DFT results

Compound & Symmetry & Method & Remark & Formation energy per atom [eV/atom] \\
\hline
Nb5O2 & I4/mmm & rVV10 & - & -1.1 \\
RuRhCo$_2$Al$_4$ & I4/mmm & SCAN+rVV10 & doubtful: it includes the strain energy of another functional's geometry & -0.9 \\
ordered Ag$_5$AuAl$_{0.5}$In$_{1.5}$ & Pmmm & DFT (PBEsol) & - & -0.1 \\
Sc$_5$Bi$_4$Se & Immm & MS0 & doubtful: it includes the strain energy of another functional's geometry & -0.9 \\